- YPdSb2 (space group P4/nmm): DFT-r2SCAN 400–700 nm absorption cross section per volume of a sphere in water in the small-particle limit 20 μm²/μm³, 700–1350 nm absorption cross section per volume of a sphere in water in the small-particle limit 5.4 μm²/μm³
- CaPtSi3 (space group I4mm, #107): DFT-r2SCAN mean Bader effective charge Q_B of Ca 1.42 e, mean Bader effective charge Q_B of Pt -2.11 e, mean Bader effective charge Q_B of Si 0.23 e
- Ba2InIr3Sn4 (space group P-4m2, #115): DFT-r2SCAN density of states at the Fermi level 0.68 per eV per atom
- C21H24O11 (space group P1): r2SCAN+rVV10 average Bader volume of C 8.2 Å³, average Bader volume of H 6.2 Å³, average Bader volume of O 16.2 Å³
- Cs3Ba2CeO6 (space group C2/m): DFT-r2SCAN Drude plasma energy ħΩ_p 0.91 eV, Fermi-surface rms average of v_F 0.91 ×10⁵ m/s, λ × ρ_0 61.5 ×10⁻¹⁶ Ω m², smallest principal plasma frequency 0.59 eV, Drude plasma energy (maximum over directions) 1.06 eV, resistivity × MFP along the best axis 47.6 ×10⁻¹⁶ Ω m²
- BrCeCl4Li (space group C2/m, #12): DFT-HSE06 computed lowest direct bandgap 1.60 eV, computed E_g (with SOC) 1.47 eV, computed lowest direct energy gap with spin–orbit effects 1.47 eV
- Ca3RuC4 (space group C2/m): DFT-r2SCAN elastic modulus c44 37.2 GPa, elastic modulus c55 53.9 GPa, elastic modulus c66 19.0 GPa, elastic modulus c15 -47.7 GPa, elastic modulus c25 9.7 GPa, elastic modulus c35 17.7 GPa
- CuMnTi2 (space group P4/mmm, #123): DFT-r2SCAN Ti 3d partial density of states at the Fermi level per eV per Ti atom 1.13, Mn 3d partial density of states at the Fermi level per eV per Mn atom 1.28, Cu 3d partial density of states at the Fermi level per eV per Cu atom 0.21
- C12H10CuN4O4 (space group P2_1/c, #14): DFT-HSE06 computed lowest direct bandgap 3.51 eV
- Pd2TiZn (space group I4/mmm, #139): DFT-r2SCAN density of states at the Fermi level 0.32 per eV per atom
- CoPa2S6 (space group P2_1/c, #14): DFT-r2SCAN atomic volume 19.6 Å³ per atom
- Ca3NiSi2 (space group Pnma, #62): DFT-r2SCAN Drude plasma energy ħΩ_p 2.56 eV, Fermi-surface rms average of v_F 2.96 ×10⁵ m/s, λ × ρ_0 27.1 ×10⁻¹⁶ Ω m², smallest principal plasma frequency 0.90 eV, Drude plasma energy (maximum over directions) 4.22 eV, resistivity × MFP along the best axis 11.3 ×10⁻¹⁶ Ω m²
- AsPd5Tl (space group P4/mmm, #123): DFT-r2SCAN average Bader volume of Pd 16.7 Å³, average Bader volume of Tl 17.6 Å³, average Bader volume of As 14.2 Å³
- Ru4TaZr3 (space group R-3m, #166): DFT-r2SCAN modulus of elasticity in shear 82.8 GPa, Young modulus 219 GPa, Poisson ratio 0.32, volumetric mass density 10.6 g/cm^3, inverse volume compressibility 209 GPa, Ranganathan–Ostoja-Starzewski anisotropy index 0.16
- BaSi2Zn2 (space group I4/mmm, #139): DFT-r2SCAN imaginary part of the interband dielectric function at 0.5 eV 14, imaginary part of the interband dielectric function at 0.75 eV 9.8, imaginary part of the interband dielectric function at 1 eV 9.4, imaginary part of the interband dielectric function at 1.25 eV 12, imaginary part of the interband dielectric function at 1.5 eV 17, imaginary part of the interband dielectric function at 2 eV 21
- C3H7Br2NO2Pb (space group P2_1/c, #14): DFT-HSE06 computed electronic band gap 3.22 eV
- La4Mg (space group I4/m, #87): DFT-r2SCAN 400–700 nm absorption cross section per volume of a sphere in water in the small-particle limit 16 μm²/μm³, 700–1350 nm absorption cross section per volume of a sphere in water in the small-particle limit 3.2 μm²/μm³
- Ir5NiRu4 (space group P4/mmm, #123): DFT-r2SCAN magnetic moment 0.05 Bohr magnetons per atom
- Tl2In2TeSe3 (space group Fmm2): r2SCAN+rVV10 shifted to the HSE06 gap computed onset–gap separation (E_onset − E_gap) 1.01 eV, photon energy hν at the 10 per micron onset of direct absorption 2.47 eV, direct absorption coefficient at 589 nm 2.1 per μm, theoretical maximum power conversion efficiency of a 0.5 μm thick solar cell from direct absorption 12.8 %
- Ag4Al3Sr2Zn (space group P-4m2, #115): DFT-r2SCAN Drude plasma energy ħΩ_p 5.05 eV, Fermi-surface rms average of v_F 6.60 ×10⁵ m/s, λ × ρ_0 13.7 ×10⁻¹⁶ Ω m², smallest principal plasma frequency 4.60 eV, Drude plasma energy (maximum over directions) 5.26 eV, resistivity × MFP along the best axis 12.0 ×10⁻¹⁶ Ω m²
- C18H14MnN8O4 (space group P-1, #2): r2SCAN+rVV10 hole effective mass m_h* at 15° to the [1−10] axis 42 m₀
- GaNaO4Pd (space group Imma, #74): DFT-r2SCAN effective electron mass in the c direction 0.66 m₀, a-axis electron effective mass 0.87 m₀, electron m* (∥ b) 0.92 m₀
- AuFe2Pt6 (space group C2/m, #12): DFT-r2SCAN magnetic moment 0.95 Bohr magnetons per atom
- La2Rh3Sb4Zn (space group P-4m2, #115): DFT-r2SCAN Drude plasma energy ħΩ_p 3.94 eV, Fermi-surface rms average of v_F 5.52 ×10⁵ m/s, λ × ρ_0 18.8 ×10⁻¹⁶ Ω m², smallest principal plasma frequency 2.60 eV, Drude plasma energy (maximum over directions) 4.46 eV, resistivity × MFP along the best axis 15.2 ×10⁻¹⁶ Ω m²